Calculated properties

According to PET-OMat-S (machine-learned potential), Ge2 Hf3 Si1 Zr3 (space group P-62m) has a compression modulus of 125 GPa.

At the HSE06 hybrid DFT level, Fr4 Sb2 Zn1 (space group R-3m) shows a theoretical direct band gap of 1.208 eV.

At the r²SCAN+rVV10 level, Cd2 O1 Se1 (space group Fdd2) shows a theoretical bandgap of 0.25 eV.

At the r2SCAN meta-GGA level, CaTiN2 (space group I-42d) (on the lattice of CaSnN2) shows a mean nearest-neighbor separation of 2.112 Å and an average distance from the Ti site to its 4 nearest neighbors of 1.965 Å.